At the revPBE level, Sb substituting for S in a sheet of WS2 (under -2% of biaxial strain in its plane, 1 in 24) (remark: doubtful) shows a work function of 5.31 eV.
At the PET-OMat-S (machine-learned potential) level, the (100) surface of MnP-type CrP [Pnma] (5.3 Å film) shows a surface energy of 2.48 J/m².
At the HSEsol level, GeHfO7Sc2(010) surface [Cm, #8] (4.4 Å slab) shows an ionization potential of 6.87 eV.
At the DFT (PBEsol) level, a (100) film of Y3Au2 (about 8 Å thick) shows a density of states within about 0.2 eV of the Fermi level of 1.164 states/eV per atom.
According to MACE-MPA-0 (machine-learned potential), TiSiN2O [P21] has an energy of formation of -1.73 eV per atom.
According to DFT (PBEsol), B1 InN(001) surface (9.3 Å slab) has a density of states within about 0.2 eV of the Fermi level of 0.167 states/eV per atom.
At the DFT (PBE) level, the neutral N vacancy in MoN [P63/mmc, #194] (Mo-rich limit, 32-atom supercell) shows a defect formation energy of 0.40 eV.
According to DFT (PBE), C2SiTi(11-20) surface [R3m, #160] (4.8 Å slab) has a surface energy of 2.06 J/m².